First-principles data

Formula	Space group	Functional	Remark	Top optical phonon [cm-1]
Cd2HgS2Te	I-4m2	Stillinger-Weber (force field)	without LO-TO splitting	354